DFT results

DFT-PBEsol gives Ba2ZrSnO6 (space group P4/mmm) (+0.5% biaxial strain in the (001) plane) a lowest optical phonon at the zone centre (negative if imaginary) of 84.90 cm⁻¹. EAM (force field) predicts that L10 NiFe (+1% biaxial strain in the (001) plane, other dimensions held) has a lowest optical phonon at the zone centre (negative if imaginary) of 348.2 cm⁻¹. DFT-PBE gives Na5AgF6 (space group P2/m) a lowest optical phonon at the zone centre (negative if imaginary) of 66.61 cm⁻¹. MACE-MPA-0 (machine-learned potential) predicts that SrCaSn2O6 (space group Fm-3m) has a lowest optical phonon at the zone centre (negative if imaginary) of -215.0 cm⁻¹.